Formula & System & Method & Shortest bond from adsorbate Zn to surface O [Å] & Largest change in Zn-C bond length on adsorption [Å] \\
\hline
ZnEt2 adsorbed on hydroxylated MgO(111), with 13.1 bridging OH per nm² & coverage 1.09 per nm², intact & r2SCAN+rVV10 & 2.12 & 0.067 \\